Computed values

Calculations on rhombohedral Cs2Rb2HgSb2 [R-3m] (+2% biaxial strain parallel to (0001)) with hybrid DFT (HSE06) yield a calculated smallest direct gap of 1.373 eV, a hole mass (harmonic mean over directions) of 1.263 m_e, an energy relative to the unstrained cell of 2.541 meV/atom and a mean in-plane stress, positive in tension of 0.398 GPa.
Calculations on triclinic magnesium pyrosulfate [P-1] with hybrid DFT (HSE06) yield a calculated smallest direct gap of 7.755 eV.
With HSE06+D3(BJ), we obtain for monoclinic C7H5F2NO [P21] a calculated smallest direct gap of 5.073 eV.
With mTASK, we obtain for triclinic C14H14Cl2HgN2O [P-1] a calculated smallest direct gap of 2.817 eV.
With HISS+SOC, we obtain for triclinic C8H21NO4Se [P-1] a calculated smallest direct gap of 7.038 eV.
With DFT-LDA, we obtain for Sc2YAlN4 [Cm] (on the lattice of Sc2InAlN4) (remark: doubtful: the gap is so narrow that the bands may be crossed or inverted) a calculated smallest direct gap of 1.139 eV.
With M08-SO, we obtain for cubic bismuth stannate (+1% [110] uniaxial strain) a calculated smallest direct gap of 6.598 eV and a median energy of the optical transitions of 10.29 eV.
Calculations on tetragonal germanium diselenide [P41212] with hybrid DFT (HSE06) yield a calculated smallest direct gap of 2.443 eV. When GeSe2 (P21/c) is measured, the band gap is 2.5 eV (crystalline).
With DD-PBE0, we obtain for orthorhombic ordered Cs0.25Rb0.25Li0.5Br [Imm2] ([100], [010] shear strain component = +3.6%) a calculated smallest direct gap of 6.935 eV.
Calculations on BaTiS4 [C2/c] with PBEsol0 yield a calculated smallest direct gap of 3.200 eV.
Calculations on tetragonal LiCa4TaNb2O12 [I4/mmm] with GW (G0W0@r2SCAN) yield a calculated smallest direct gap of 4.488 eV.
Calculations on rhombohedral zinc aluminum selenide [R-3m] (+3% biaxial strain parallel to (0001)) with DFT-LDA yield a calculated smallest direct gap of 0.750 eV. Experimentally, unstrained ZnAl2Se4 (I-4) has a band gap of 3.5 eV (single crystal, 298 K).
With GW (G0W0@HSE06), we obtain for tetragonal B4P3As [I-42m] a calculated smallest direct gap of 2.244 eV.
With TPSS, we obtain for trigonal PtTl2F6 [P-3m1] (-3% [1-100] uniaxial strain) a calculated smallest direct gap of 2.409 eV.
With DFT (r2SCAN), we obtain for monoclinic Sr2CaO2I2 [C2/m] a calculated smallest direct gap of 3.671 eV.
Calculations on tetragonal silver gallium telluride [I-42d] (-1% [110] uniaxial strain) with DFT (PBEsol) yield a calculated smallest direct gap of 0.290 eV. In experiments on unstrained AgGaTe2 (chalcopyrite, I-42d), the band gap is 1.32 eV (direct).
Calculations on orthorhombic Cd4OS3 [Pmn21] with hybrid DFT (HSE06) yield a calculated smallest direct gap of 1.791 eV.
Calculations on tetragonal Pb3SnTi2O9 [P4/mmm] (pressure: 1.5 GPa) with hybrid DFT (HSE06) yield a calculated smallest direct gap of 2.940 eV.
With CAM-B3LYP, we obtain for tetragonal Tl2InBr4Cl [I4mm] a calculated smallest direct gap of 6.672 eV.
With DFT (PBEsol), we obtain for trigonal magnesium hexafluorotitanate [P-31c] (-1.5% [0001] uniaxial strain) a calculated smallest direct gap of 4.880 eV.
With evGW0@r2SCAN, we obtain for monoclinic C2H4N2Te2 [P21/c] a calculated smallest direct gap of 2.944 eV.
Calculations on triclinic C10H18Br2N4S2Sn [P-1] with HSE06+D3(BJ) yield a calculated smallest direct gap of 4.579 eV.
With GLLB-SC, we obtain for monoclinic Ca2BiNbO6 [C2/m] a calculated smallest direct gap of 3.756 eV.
Calculations on anti-Ruddlesden–Popper Ca4As2O (+0.75% biaxial strain parallel to (100)) with hybrid DFT (HSE06) yield a calculated smallest direct gap of 2.223 eV, an energy relative to the unstrained cell of 1.031 meV/atom and a mean in-plane stress, positive in tension of 1.042 GPa.
Calculations on GaAlN2 [Pmm2] with hybrid DFT (HSE06) yield a calculated smallest direct gap of 4.081 eV.
With hybrid DFT (HSE06), we obtain for trigonal In3Al2BP6 [P3m1] (pressure: 4.5 GPa) a calculated smallest direct gap of 0.632 eV.
With PBEsol+D3(BJ), we obtain for trigonal ordered Cd0.5Mg0.5Se [P3m1] a calculated smallest direct gap of 1.161 eV.
With DFT (r2SCAN), we obtain for monoclinic ordered Cs0.5Na0.5IO3 [Pm] a calculated smallest direct gap of 3.253 eV.
With r2SCAN0, we obtain for In3AlAs2Sb2 [P3m1] a calculated smallest direct gap of 0.828 eV.
With HSE12s, we obtain for cubic yttrium disilicate [Fd-3m] (+1% [110] uniaxial strain) a calculated smallest direct gap of 7.136 eV.
With MS0, we obtain for hexagonal CsRbNiC2 [P-6m2] a calculated smallest direct gap of 0.886 eV.
With HSE06+D3, we obtain for LuInCl2Br4 [C2] a calculated smallest direct gap of 4.145 eV.